bare Si(100), with buckled dimers (p(2×2)), surface Si atom (bonded to 3 Si, and to C of the adsorbate; 0.4 Å below the adsorbate-free surface's top heavy atom) beside intact adsorbed HCHO, coverage 0.85 per nm²; HSE06 ΔSCF on r²SCAN+rVV10 geometries; E_B(Si 2p3/2) (adsorbate-free surface E_vac = 0, calibrated to one experimental line): 104.09 eV; Si 2p3/2 binding energy shift relative to the substrate peak: -0.20 eV
α-cristobalite SiO2(101) with 4.9 NH2 per nm²; HSE06 ΔSCF on r²SCAN+rVV10 geometries (remark: its lab check passed, but had no case like this; one of several forms of this termination; the surface is metastable, as it has a lower form); silicon 2p3/2 ionisation energy (interior line, approx. 4 Å below the surface, relative to vacuum, calibrated against a single measured line): 107.04 eV; oxygen 1s ionisation energy (interior line, approx. 4 Å below the surface, relative to vacuum, calibrated against a single measured line): 536.30 eV
adsorbate-free CoSi2(111) cut to expose an intact Si-Co-Si sandwich layer, surface Si atom (bonded to 2 Co and 3 Si, and to F of the adsorbate; level with the adsorbate-free surface's top heavy atom) beside reacted F2 (split into 2 × F (on Si)), coverage 0.91 per nm²; PBEsol ΔSCF on r²SCAN+rVV10 geometries (remark: its lab check passed, but had no case like this; other products may be lower); BE(Si 2p3/2) relative to the Fermi edge with single-line experimental calibration: 99.96 eV; Si 2p3/2 binding energy shift relative to the substrate peak: 0.38 eV
clean (010)-oriented NiSi surface (Pnma convention, b shorter than a and c), surface Si atom (bonded to 6 Ni, and to Ti of the adsorbate; 1.4 Å below the adsorbate-free surface's top heavy atom) beside reacted TiCl4 (split into Cl3Ti (on Ni and Si) and Cl (on Si)), coverage 0.89 per nm²; r²SCAN ΔSCF on r²SCAN+rVV10 geometries (remark: its lab check passed, but had no case like this; the thin slab distorts; the surface is metastable, as it has a lower form; other products may be lower); BE(Si 2p3/2) relative to the Fermi edge with single-line experimental calibration: 99.32 eV; Si 2p3/2 binding energy shift relative to the substrate peak: -0.25 eV; ΔBE_initial(Si 2p3/2) vs. substrate peak: -0.24 eV; relaxation contribution to the Si 2p3/2 chemical shift with respect to the substrate peak: -0.01 eV